With r2SCAN, we obtain for TcTmF7 (space group No. 4) a net moment without 4f moments of 0.00 μB per formula unit.

Calculations on PtCuLiO4 (space group No. 74) with r2SCAN yield an energy above hull of 0.0 meV/atom, a cohesive energy of 4.25 eV/atom, a density of 7.33 g/cm³ and a formation energy with spin-orbit coupling of -1.049 eV/atom.

Calculations on BaPtBiAs (space group Cmcm) with r2SCAN+rVV10 yield an absorption of a small sphere in water (400 to 700 nm) of 22 μm²/μm³ and an absorption of a small sphere in water (700 to 1350 nm) of 7.7 μm²/μm³.

Calculations on MgSb (space group No. 61) with HSE06 yield a theoretical band gap of 1.32 eV.

Calculations on Ca2NaBr5 (space group No. 63) with r2SCAN+rVV10 yield a theoretical least direct gap of 4.96 eV.

Calculations on GaNa4Cl5 (space group No. 12) with r2SCAN yield an electrons per atom (filled shells, Ga 4s) of 1.9, a band centre from the valence band top (filled shells, Ga 4s) of -2.51 eV, an electrons per atom (filled shells, Ga 4p) of 0.9, an electrons per atom (filled shells, Cl 3p) of 5.7 and a band centre from the valence band top (filled shells, Cl 3p) of -2.39 eV.

With r2SCAN, we obtain for Ga2CuBa2 (space group No. 12) a wavelength (dip in reflectance) of 570 nm and a reflectance (dip in reflectance) of 45 %.

With HSE06, we obtain for C8H10N2O2 (space group No. 4) a theoretical least direct gap of 4.95 eV and a theoretical band gap with spin-orbit coupling of 4.95 eV.

With r2SCAN+rVV10, we obtain for InTeSe3 (space group No. 11) a density of 5.72 g/cm³.

With r2SCAN+rVV10, we obtain for Zn2Cd2CsAs3 (space group No. 99) an energy above hull of 21 meV/atom, a cohesive energy of 2.36 eV/atom and a density of 5.92 g/cm³.

Calculations on recoil-free γ-ray resonance absorption by tin-119 in Sn2CoLa4 (space group No. 11) with r2SCAN yield a mean isomer shift against CaSnO3 or SnO2 of 1.88 mm/s.

Calculations on Ta3GeC (space group No. 63) with r2SCAN yield an absorption of a small sphere in water (400 to 700 nm) of 13 μm²/μm³ and an absorption of a small sphere in water (700 to 1350 nm) of 3.9 μm²/μm³.

Calculations on Ga4PdIrSr2 (space group No. 38) with r2SCAN yield a plasma frequency of 3.98 eV, a rms Fermi velocity of 5.29 ×10⁵ m/s, a resistivity times mean free path of 17.6 ×10⁻¹⁶ Ω m², a lowest plasma frequency of 2.98 eV, a highest plasma frequency of 4.78 eV and a resistivity times mean free path along best axis of 13.0 ×10⁻¹⁶ Ω m².

Calculations on C12H9ClN2O4 (space group No. 2) with r2SCAN+rVV10 yield a field gradient Vzz (Cl) of 0.55 ×10²¹ V/m², a field gradient's asymmetry (Cl) of 0.49, a quadrupole coupling size (Cl) of 1.10 MHz and a highest NQR line (Cl) of 0.570 MHz.

Calculations on InAuNi2 (space group No. 123) with r2SCAN yield a states at the Fermi level per eV per atom of its element (Ni 3d) of 0.29, a states at the Fermi level per eV per atom of its element (Au 5d) of 0.046, a states at the Fermi level per eV per atom of its element (In 5s) of 0.078 and a states at the Fermi level per eV per atom of its element (In 5p) of 0.14.

Calculations on ZnAgF3 (space group No. 167) with HSE06 yield a theoretical band gap of 3.74 eV.

Calculations on Ba4CrNb3O12 (space group Im-3m) with r2SCAN+U yield a site moments (Cr) of 2.36 μB and a site moments (Nb) of -0.29 μB.

Calculations on Nb2PuLiN4 (space group No. 10) with r2SCAN yield a volume of 11.5 Å³/atom.

Calculations on La2TiPt3Si4 (space group P-4m2) with r2SCAN yield a volume of 18.6 Å³/atom.

With r2SCAN+rVV10 shifted to the HSE06 gap, we obtain for Bi4GeTe7 (space group No. 164) a theoretical onset above band gap of 0.13 eV, an onset of direct absorption at 10 per μm of 1.39 eV, a direct absorption at 589 nm of 100 per μm and an efficiency of an ideal solar cell 0.5 μm thick by direct absorption of 27.7 %.

Calculations on CaMnTeO6 (space group P312) with r2SCAN+U yield a Curie Weiss temperature of -7.6 K.

With r2SCAN, we obtain for Al2ZnAg (space group No. 160) a volume of 15.8 Å³/atom.

With r2SCAN+rVV10, we obtain for C13H10O4 (space group No. 2) a hole mass (at 5° from [01−1]) of 1.1 m_e and a hole mass (along [011]) of 3.4 m_e.

Calculations on Ni2MnGe3 (space group No. 65) with r2SCAN yield a field gradient Vzz (Mn) of 4.08 ×10²¹ V/m², a field gradient's asymmetry (Mn) of 0.84, a quadrupole coupling size (Mn) of 32.6 MHz, a highest NQR line (Mn) of 8.84 MHz, a field gradient Vzz (Ni) of -2.40 ×10²¹ V/m² and a field gradient's asymmetry (Ni) of 0.58.